DFT results

When LaAgCdP2 (space group P3m1) (gap: HSE06, wavelength: 589, thickness: 500) is calculated with DFT (r2SCAN), the calculated Kane energy parameter of the lowest vertical band-to-band transition is 1.88 eV. When LaCuCdP2 (space group P3m1) (gap: HSE06, wavelength: 589, thickness: 500) is calculated with DFT (r2SCAN), the calculated Kane energy parameter of the lowest vertical band-to-band transition is 0.02 eV.